DFT results

PbSnZnS3 (space group I4mm); HSEsol+SOC; V/N 22.8 Å3/atom
rutile HfO2 (space group P42/mnm); MACE-MPA-0 (machine-learned potential); bulk elastic modulus 211 GPa; vs observed: HfO2 (PbCl2 type, Pnma): bulk modulus 340 GPa
BaVCl6 (space group R-3), spins 120° spiral; LDA; highest spin magnetic moment among all atomic sites 0.954 μB; total energy difference ΔE relative to the FM-initialised state 49.51 meV per V atom
AuNiP (space group #129), on the lattice of RhNiP; HSE; density of states within about 0.2 eV of the Fermi energy 0.404 states/eV per atom